{"formula": "β-Ga2O3", "sg": "C2/m", "case": "In on Ga's site next to Li on Ga's site, charge -1, spin 1/2, on the Ga site with 4 O at a mean 1.84 Å and the Ga site with 6 O at a mean 2.00 Å, about C1 symmetry, nucleus: Ga with 4 O at 1.78 to 1.88 Å, 3.23 Å from the atom with the most spin", "xc": "PBEsol on HSE06 geometries", "remark": "the isotropic part lacks core polarization", "isotropic ⁶⁹Ga hyperfine coupling a [MHz]": -25.1, "axial ⁶⁹Ga hyperfine coupling b (A∥ = a + 2b) [MHz]": 0.08}
{"formula": "GaN", "case": "W interstitial, charge +2, spin 1, about Cs symmetry, nucleus: Ga with 4 N at 1.93 to 2.00 Å, 4.54 Å from the atom with the most spin", "xc": "r2SCAN on HSE06 geometries", "remark": "the isotropic part lacks core polarization; in a test radical the isotropic part was over 25% off the all-electron value", "isotropic ⁶⁹Ga hyperfine coupling a [MHz]": 53.2, "axial ⁶⁹Ga hyperfine coupling b (A∥ = a + 2b) [MHz]": 3.04}